Computed values

rVV10 gives 1T-niobium(IV) selenide (space group P-3m1) a bulk modulus K of 44 GPa. Measurements on NbSe2 (P63/mmc) find a bulk modulus of 41 GPa.

MACE-MPA-0 (machine-learned potential) gives NiAlPb (space group F-43m) an E_form of -0.05 eV per atom.

mBEEF predicts that Hf6SnBi2 (space group P-62m) has a density of states within about 0.2 eV of the Fermi energy of 0.419 states/eV per atom.

PET-MAD-S 1.6 (machine-learned potential) predicts that BaRh2Sn (space group P63/mmc) (-3% biaxial strain in the (10-10) plane) has an atomic volume of 24.5 Å³ per atom.

r2SCAN gives Sc2Zr2O7 (space group Fd-3m) a ρ_calc of 4.786 g cm⁻³, an average nearest-neighbor distance of 2.107 Å, a unit cell dimension a of 10.22 Å and an average nearest-neighbor distance at the 6-coordinate Zr site of 2.067 Å.

MS0 predicts that AgSn2Se3 (space group Immm) has a density of states within about 0.2 eV of the Fermi energy of 0.341 states/eV per atom.

LDA (VWN) predicts that WPdNi6 (space group P4/mmm) has a density of states within about 0.2 eV of the Fermi energy of 0.839 states/eV per atom.

HSE06 gives La2AgAuIn4 (space group Amm2) a bulk modulus K of 68 GPa.

WC gives AlB2-type zirconium boride (under uniaxial strain of -3% in the [1-100] direction) a density of states within about 0.2 eV of the Fermi energy of 0.098 states/eV per atom.

PET-MAD-S 1.6 (machine-learned potential) predicts that ordered AgGaS1.5Te0.25Se0.25 (space group P1) (remark: without LO-TO splitting) has a highest phonon wavenumber at q = 0 (without LO–TO splitting) of 343 cm^-1.

MACE-MPA-0 (machine-learned potential) predicts that OsPt4Ni3 (space group I4/mmm) has an E_form of 0.00 eV per atom.

PBEsol+D3(BJ) gives H3PSe4 (space group Cm) a calculated bandgap of 1.91 eV.

r²SCAN+rVV10 predicts that MnS6F2 (space group C2/m) (-2.4% (010) biaxial strain) has a unit cell dimension a of 8.723 Å, a length of lattice vector b of 10.69 Å, a lattice parameter c of 3.460 Å, a ρ_calc of 2.937 g cm⁻³, an average nearest-neighbor distance of 2.080 Å and a d_min(Mn–first shell) of 2.137 Å.

LDA predicts that Ca2Pd2TeSeO12 (space group C2) (remark: doubtful: it includes the strain energy of another functional's geometry) has an E_form of -1.67 eV per atom.

PET-OMAD-S (machine-learned potential) gives Ga2Al3BAs6 (space group Cm) (remark: without LO-TO splitting) a highest phonon wavenumber at q = 0 (without LO–TO splitting) of 566 cm^-1.

HSE06+D3(BJ) predicts that C4H20Cl6Ir2O6 (space group P-1) has a calculated Eg (direct) of 3.789 eV.

WC predicts that MgY2Ag (space group P4mm) has a density of states within about 0.2 eV of the Fermi energy of 1.277 states/eV per atom and an avg. Fermi velocity vF of 2.427 10⁵ m/s.

r2SCAN gives La2Rh4FeBi3 (space group P-4m2) (remark: not the ground state) a bulk modulus K of 108 GPa.

MACE-MPA-0 (machine-learned potential) gives CsLuCdSe3 (space group Cmcm) an atomic volume of 32.0 Å³ per atom.

r2SCAN predicts that B1 zinc(II) oxide (under uniaxial strain of -0.5% in the [111] direction) has a calculated Eg (direct) of 2.990 eV. Experimentally, unstrained ZnO (wurtzite, P63mc) has a band gap of 3.37 eV.

GW (G0W0 from HSE06) gives ordered Ba0.5Ca0.5AgAs (space group P-3m1) (under uniaxial strain of -0.75% in the [11-20] direction) a calculated bandgap of 0.48 eV.

HSE06+D3(BJ) gives C3H5N3O8 (space group Cmc2_1) (2 GPa) a calculated bandgap of 5.53 eV.

HSE06 predicts that NaAg2AlCl6 (space group R3) has a calculated Eg (direct) of 4.308 eV.

LDA gives TiTaRe2Mo2 (space group Imm2) a density of states within about 0.2 eV of the Fermi energy of 1.154 states/eV per atom.

PBEsol gives orthorhombic lanthanum orthotantalate an E_form of -3.33 eV per atom.

PET-OMat-S (machine-learned potential) predicts that SrPtSn2Ge (space group I4mm) has an elastic stiffness constant C44 of 22.15 GPa, a ν (Hill average) of 0.350, a longitudinal sound speed in the polycrystalline material of 3.267 km s⁻¹, a transverse sound velocity vt of the polycrystalline aggregate of 1.568 km s⁻¹ and a θD^el of 179.5 K.

LDA gives TaMoTe4 (space group Amm2) (remark: doubtful: it includes the strain energy of another functional's geometry) an E_form of -0.30 eV per atom.

GW (G0W0 from r²SCAN) predicts that aluminium selenide (Al2Se3) (space group Pna2_1) (under uniaxial strain of +0.8% in the [100] direction) has a calculated bandgap of 2.07 eV. As measured, unstrained Al2Se3 (wurtzite, P63mc) has a band gap of 3.1 eV (298 K).

HSEsol predicts that ordered MgZr0.5Ti0.5O3 (space group R3) has a calculated Eg (direct) of 5.327 eV and a median of the optical transition energies of 9.165 eV.

r²SCAN0 gives Ge6SnSi3C6 (space group Pm) a calculated Eg (direct) of 1.640 eV.

r2SCAN predicts that Cu2Ga4S6IBr (space group P1) (at 3 GPa) has an atomic volume of 20.9 Å³ per atom.

SevenNet-l3i5 (machine-learned potential) predicts that UPdAu4 (space group F-43m) has a minimum optical phonon frequency ω_min at the Γ point (imaginary modes negative) of -43.43 cm^-1.